DFT results

Compound  Symmetry  Method  Theoretical band gap [eV]
double perovskite TaAlSr2O6  -  GW (G0W0@r2SCAN)  5.70
Au2AgZn  P4/mmm  HISS  0.00